HSE06 run on Mg3Rh3In (space group R-3m, #166), Cu replacing Rh (CuRh), substitution level 1/12 finished: energy of substitution = 1.1 eV
r2SCAN run on Ba5Sb4 (space group P2_1/c, #14), Ra replacing Ba (RaBa) (site 1 of 3), substitution level 1/20 (remark: doubtful: it includes the strain energy of another functional's geometry) finished: energy of substitution = 0.3 eV
PBEsol run on InAl4P5 (space group Cm, #8), Mg replacing In (MgIn), substitution level 1/5 finished: energy of substitution = 0.4 eV
PBEsol run on Ge5Si7 (space group P-4m2), Al substituting for Si (site 1 of 4), 1 in 28 finished: energy of substitution = 0.5 eV
vdW-DF run on molybdic anhydride-II (space group P2_1/m, #11), Sn replacing Mo (SnMo), substitution level 1/8 (remark: doubtful: it includes the strain energy of another functional's geometry) finished: energy of substitution = 6.8 eV
r2SCAN run on phi-AgIn2, Ni replacing Ag (NiAg), substitution level 1/8 finished: energy of substitution = -0.1 eV
r2SCAN run on Cs4KLiFe2F12 (space group R-3m, #166), Mn replacing Fe (MnFe), substitution level 1/4 finished: energy of substitution = -0.9 eV
r2SCAN run on La2Cu2O5 (space group Pbam), As substituting for Cu, 1 in 8 finished: energy of substitution = -0.2 eV
r2SCAN run on In2Al5Sb7 (space group I-4m2, #119), Sn replacing Al (SnAl) (site 3 of 3), substitution level 1/10 finished: energy of substitution = 1.3 eV
r2SCAN run on Ta2VRu5 (space group Pbam, #55), Ti replacing vanadium (Ti_V), substitution level 1/4 finished: energy of substitution = -0.6 eV
HSE06 run on Hf3Ge2 (space group P4/mbm, #127), Fe replacing Ge (FeGe), substitution level 1/12 finished: energy of substitution = 3.5 eV
LAK run on Mg3PtAl3Ge2 (space group P-62m, #189), Sb replacing Ge (SbGe), substitution level 1/6 (remark: doubtful: it includes the strain energy of another functional's geometry) finished: energy of substitution = 0.3 eV